According to TPSS, Fr4K2I3Cl3 in P-3m1 (remark: doubtful: it includes the strain energy of another functional's geometry) has a formation energy of -1.76 eV per atom.
According to hybrid DFT (HSE06), NiPd in P3m1, trigonal (remark: doubtful: the run may have ended in a false, metastable or unconverged electronic or spin state) has a net magnetic moment of 0.62 μB per atom.